a-GaZnO (Ga:Zn = 2:1), hydroxyl's O at interstitial H (charge +1) / HSE06 ΔSCF on r2SCAN geometries (remark: a learned potential made the glass; without the cell's charged background, about 0.2 eV higher per unit of positive charge; some sites include a lasting rearrangement of the glass) / O 1s BE shift vs. the defect-free film's O mean (average of 6 sites): 1.31 eV / O 1s core-level binding energy shift relative to the O average in the defect-free film (minimum over 6 sites): 0.95 eV / highest O 1s core-level shift among 6 sites, relative to the mean O 1s binding energy of the defect-free film: 1.80 eV
amorphous InGaZnO4 of low density (5.24 g/cm³), O atom (neighbours Ga at 1.83 Å (which has 4 O), Zn at 1.91 Å (3 O), In at 2.14 Å (6 O)), defect-free, quenched sample 3 / LAK ΔSCF on r2SCAN geometries (remark: not checked against measurements; a learned potential made the glass) / O 1s core-level binding energy shift relative to the O average in the defect-free film: 0.11 eV
Al2O3 on InGaZnO4 (both amorphous), O atom (bonded to 2 Ga at 1.92 to 1.93 Å and 2 Zn at 1.97 to 2.01 Å; 3.5 Å into the amorphous InGaZnO4 from the interface) in a stack / PBEsol ΔSCF on HSE06 geometries (remark: atoms' shifts narrowly missed their lab check; one small model of the interface) / O 1s core-level shift with respect to the mean binding energy in the a-InGaZnO4 interior: 1.32 eV / initial-state O 1s CLS (vs. a-InGaZnO4 interior average): 1.04 eV / final-state (relaxation) component of the O 1s chemical shift referenced to the mean peak position inside the amorphous InGaZnO4: 0.28 eV
a-InZnO (In:Zn = 1:5), O atom (neighbours Zn at 2.01 Å (which has 4 O), Zn at 2.02 Å (4 O), In at 2.07 Å (4 O), Zn at 2.13 Å (5 O); 2.55 Å from the defect) at an O vacancy (charge 0; the missing O was bonded to 3 In and 2 Zn; nearest metals In at 1.5 Å, Zn at 2.2 Å, Zn at 2.3 Å, In at 2.6 Å and In at 2.6 Å) / HSE06 ΔSCF on r2SCAN geometries (remark: not checked against measurements; a learned potential made the glass) / O 1s core-level binding energy shift relative to the O average in the defect-free film: 0.32 eV
(101)-oriented α-cristobalite SiO2 with surface concentrations of 2.4 × 10¹⁴ OSi(CH3)3/cm² and 2.4 × 10¹⁴ OH/cm², O atom (in CO2; bonded to C, and to Si of the surface; accepting an H bond from O) of reacted CO2 (turned into C2H3O2 (with CH3 from the slab, on Si)), θ = 0.61 nm⁻² / HSE06 ΔSCF on r2SCAN+rVV10 geometries (remark: not checked against measurements; one of several forms of this termination; other products may be lower) / O 1s binding energy shift relative to O bonded to C in gas-phase CO2: -3.41 eV
Al2O3 on In3GaZn2O8 (both amorphous), O atom (bonded to 2 Al at 1.79 to 1.80 Å, 1 Zn at 2.02 Å and 1 In at 2.41 Å; 3.2 Å from the defect's centre; 0.7 Å into the amorphous In3GaZn2O8 from the interface) at an O vacancy with added NH (charge +3; spin moment 1 μB; 1.0 Å into the amorphous In3GaZn2O8 from the interface) in a stack / r2SCAN ΔSCF on HSE06 geometries (remark: atoms' shifts narrowly missed their lab check; one small model of the interface; the mean of any spin-split line; includes a wider rearrangement of the stack; atoms move off their sites) / O 1s core-level shift with respect to the mean binding energy in the interior of a-In3GaZn2O8 without the defect: 1.89 eV
SiO2 on (110) silicon, O atom (bonded to 2 Si at 1.62 to 1.64 Å with an angle of 135°; 3.3 Å from the defect's centre; 0.5 Å into the amorphous SiO2 from the interface) at a Si dangling bond (backed by three Si, a centre of the Pb family) (charge +1; 1.3 Å into the Si from the interface) in a stack / HSE06 ΔSCF (remark: atoms' shifts narrowly missed their lab check; one small model of the interface) / O 1s core-level shift with respect to the mean binding energy in the interior of a-SiO2 without the defect: -0.54 eV
rutile SnO2 (P42/mnm), In on Sn's site next to a vacancy of O, charge +1, atom: O with 2 Sn at 1.99 to 2.12 Å and 1 In at 2.09 Å, 2.1 Å from the defect / PBEsol ΔSCF on r2SCAN geometries (remark: such values missed their lab check) / O 1s XPS chemical shift relative to the defect-free host: 0.50 eV
a-GaZnO (Ga:Zn = 1:5), O atom (neighbours Ga at 1.84 Å (which has 4 O), Zn at 1.90 Å (3 O), Zn at 1.93 Å (4 O); 2.49 Å from the defect) at an O vacancy holding one H (charge +1; as H on metal; the missing O was bonded to 1 Ga and 3 Zn; nearest metals Zn at 1.5 Å, Zn at 2.1 Å, Zn at 2.1 Å, Ga at 2.4 Å and Zn at 3.4 Å) / HSE06 ΔSCF on r2SCAN geometries (remark: not checked against measurements; a learned potential made the glass; without the cell's charged background, about 0.2 eV higher per unit of positive charge) / O 1s core-level binding energy shift relative to the O average in the defect-free film: 0.11 eV
a-InZnO (In:Zn = 1:1), O atom (neighbours Zn at 2.07 Å (which has 4 O), In at 2.13 Å (5 O), In at 2.14 Å (5 O), In at 2.14 Å (5 O); 2.26 Å from the defect) at an O vacancy (charge +2; the missing O was bonded to 4 In; nearest metals In at 2.3 Å, In at 2.3 Å, In at 2.3 Å, In at 2.5 Å and In at 3.3 Å) / r2SCAN ΔSCF (remark: not checked against measurements; a learned potential made the glass; the structure isn't a minimum in HSE06; includes a lasting rearrangement of the glass; without the cell's charged background, about 0.2 eV higher per unit of positive charge) / O 1s core-level binding energy shift relative to the O average in the defect-free film: 0.52 eV
a-InZnO (In:Zn = 5:1), hydroxyl's O at interstitial H (charge +1) / LAK ΔSCF on r2SCAN geometries (remark: a learned potential made the glass; without the cell's charged background, about 0.2 eV higher per unit of positive charge) / O 1s BE shift vs. the defect-free film's O mean (average of 8 sites): 1.82 eV / O 1s core-level binding energy shift relative to the O average in the defect-free film (minimum over 8 sites): 1.35 eV / highest O 1s core-level shift among 8 sites, relative to the mean O 1s binding energy of the defect-free film: 2.39 eV
Al2O3 on (0001)-oriented GaN, O atom (bonded to 3 Al at 1.72 to 1.85 Å; 4.4 Å from the defect's centre; 5.1 Å into the amorphous Al2O3 from the interface at the Ga face (0001) of GaN) at an O vacancy (charge +2; 3.6 Å into the amorphous Al2O3 from the interface at the Ga face (0001) of GaN) in a stack / HSE06 ΔSCF (remark: atoms' shifts narrowly missed their lab check; one small model of the interface; the glass has partly ordered; includes a wider rearrangement of the stack) / O 1s core-level shift with respect to the mean binding energy in the interior of a-Al2O3 without the defect: 0.14 eV
TiN(001)/m-HfO2(010)/TiN(001) stack, O atom (bonded to 2 Hf at 1.96 to 1.99 Å and 1 Ti at 2.06 Å; 2.0 Å into the monoclinic HfO2(010) from the electrode's outer plane) in a stack / LAK ΔSCF on r2SCAN geometries (remark: atoms' shifts narrowly missed their lab check; one small model of the interface; the stack has a lower, rebuilt form; the shift's zero is unsure by a few tenths of an eV) / ΔE_B(O 1s) relative to the m-HfO2(010) average taken 3–5.5 Å from the metal electrode: -0.32 eV
amorphous mixed oxide of indium, gallium and zinc in the atomic proportions 10:1:1, hydroxyl's O at interstitial H (charge -1; with two electrons trapped on metals) / r2SCAN ΔSCF (remark: a learned potential made the glass; without the cell's charged background, about 0.2 eV higher per unit of positive charge; most sites may ionize in a larger cell; some sites aren't minima in HSE06; most sites include a lasting rearrangement of the glass; most sites are probably less stable than at charge +1) / O 1s BE shift vs. the defect-free film's O mean (average of 17 sites): 1.48 eV / O 1s core-level binding energy shift relative to the O average in the defect-free film (minimum over 17 sites): 0.45 eV / highest O 1s core-level shift among 17 sites, relative to the mean O 1s binding energy of the defect-free film: 2.20 eV / O 1s core-level shift (CLS) averaged over the 4 sites with 2 In as bonded neighbours and referenced to the mean O binding energy in the defect-free film: 1.19 eV / O 1s core-level shift (CLS) from the mean O 1s binding energy of the defect-free film, averaged over the 3 sites with 2 In and 1 Zn nearest neighbours: 1.65 eV / O 1s core-level shift (CLS) averaged over the 7 sites with 3 In as bonded neighbours and referenced to the mean O binding energy in the defect-free film: 1.49 eV
pristine α-Al2O3(0001), O atom (bonded to C, and to Al of the surface; one of 2 alike) of intact adsorbed CoCp(CO)2, θ = 0.73 nm⁻² / r2SCAN ΔSCF on r2SCAN+rVV10 geometries (remark: not checked against measurements; less sure, as electrons probably drifted into a level that the hole pulls down) / core-level O 1s binding-energy shift (relative to O bonded to C in gaseous CoCp(CO)2): 0.80 eV / final-state (screening) part of the O 1s shift (relative to O bonded to C in gaseous CoCp(CO)2): -0.91 eV
pristine Si0.5Ge0.5(100) with buckled dimers in a p(2×2) arrangement, O atom (bonded to H and C) of intact adsorbed hexafluoroacetylacetone (enol), θ = 0.82 nm⁻² / PBEsol ΔSCF on r2SCAN+rVV10 geometries (remark: not checked against measurements; one random arrangement of the alloy) / core-level O 1s binding-energy shift (relative to O bonded to H and C in gaseous Hhfac): -2.64 eV